Simulation summary

## RhTe on 4H-SiC(0001)
r²SCAN with HSE06 band edges results
remark: this method failed its lab check
electron Schottky barrier: 0.66 eV
hole Schottky barrier: 2.48 eV